Simulation summary

1. Zn₂SiSe₄ (I4̄2m, No. 121): r²SCAN+SOC r2SCAN E_g w/ SOC 2.57 eV
2. Sr₃Au₂Ge₄ (C2/m, No. 12): r²SCAN stiffness matrix element C46 -5.9 GPa
3. Cu₂Au₄Zn (I4/mmm, No. 139): r²SCAN mean atomic volume 16 Å³ per atom
4. CaAgAl (Imma, No. 74): r²SCAN K_0 64 GPa
5. BaZrSe3 (Pnma): r²SCAN+rVV10 average net Bader charge per Ba atom 1.48 e, average net Bader charge per Zr atom 2.06 e, average net Bader charge per Se atom -1.18 e
6. SrCaZnSi₃ (Fmmm, No. 69): r²SCAN (remark: metallic, and in good metals electrons carry most of the heat) ratio of bulk modulus to shear modulus 1.37, longitudinal elastic wave velocity (v_l) 6.04 km/s, shear wave velocity 3.68 km/s, average sound speed v_avg 4.06 km/s, Debye temperature T_D 432 K, κ_L,min 0.95 W/mK
7. Ti₅TaC₆ (C2/m, No. 12): r²SCAN 450 nm reflectance 46 %, 550 nm reflectance 45 %, 633 nm reflectance 46 %, 650 nm reflectance 46 %
8. NaCuCrSe3 (P21/m): r²SCAN density of states at the Fermi energy 0.28 per eV per atom